{"formula": "Co2BeO4", "sg": "Fd-3m, No. 227", "xc": "r2SCAN", "ΔHf [eV atom⁻¹]": -1.79}
{"formula": "Sn2RaSe5", "sg": "Pbam, No. 55", "xc": "r2SCAN+rVV10", "V/N [Å3/atom]": 30.2}
{"formula": "Al2CaSiO6", "sg": "P21/c, No. 14", "xc": "r2SCAN+U, at the ground state's structure", "estimated EC − E_5d(Ce³⁺) [eV]": 1.09}
{"formula": "Ag2Ba2Te3", "sg": "C2/m, No. 12", "xc": "r2SCAN", "ΔHf [eV atom⁻¹]": -1.25}
{"formula": "AlInCs2Te4", "sg": "C2, No. 5", "xc": "r2SCAN+rVV10", "theoretical E_gap [eV]": 2.04}
{"formula": "Be2Pt3Y", "sg": "P6/mmm, No. 191", "xc": "r2SCAN", "crystal density [g/cm^3]": 12.87, "energy above the convex hull of competing phases [meV/atom]": -43, "E_coh per atom [eV atom⁻¹]": 5.84, "electronic DOS g(EF) [per eV per atom]": 0.23}
{"formula": "Ta2Hf4CsTe2Se2", "sg": "P-4m2, No. 115", "xc": "r2SCAN+rVV10", "V/N [Å3/atom]": 27.0}
{"formula": "Sc4Zr5C8", "sg": "P-1", "xc": "r2SCAN", "total magnetic moment per atom [μB per atom]": 0.00}
{"formula": "dimorphite (tetraarsenic trisulfide)", "experimental value": "density = 3.6 g/cm³ (dimorphite II)", "xc": "r2SCAN", "crystal density [g/cm^3]": 3.28, "energy above the convex hull of competing phases [meV/atom]": 6, "E_coh per atom [eV atom⁻¹]": 3.04}
{"formula": "Nb2Ta2C3As", "sg": "P63/mmc, No. 194", "xc": "r2SCAN", "total magnetic moment per atom [μB per atom]": 0.00}
{"formula": "HfHgCuNaO4", "sg": "P2/m, No. 10", "xc": "HSE06", "V/N [Å3/atom]": 14.8}
{"formula": "HfY4N5", "sg": "R-3m, No. 166", "case": "O in dilute solid solution", "xc": "r2SCAN", "N-site substitutional solution enthalpy of O [eV]": -6.77, "N-site substitutional solution enthalpy of O at solute saturation [eV]": -0.18, "volume change per O atom substituting for N [Å³]": -2.2}
{"formula": "Ti9CsB12Sb6", "sg": "P-31m, No. 162", "xc": "r2SCAN", "V/N [Å3/atom]": 15.8}
{"formula": "tungsten disilicide(0 1 0) surface", "sg": "C2/c, No. 15", "xc": "r2SCAN", "surface energy [J/m²]": 2.11}
{"formula": "Ga2LiCsTe2Se2", "sg": "P21/m, No. 11", "xc": "r2SCAN+rVV10", "V/N [Å3/atom]": 30.7}
{"formula": "AlCoYLaO6", "sg": "P21, No. 4", "xc": "r2SCAN", "ΔHf [eV atom⁻¹]": -3.08}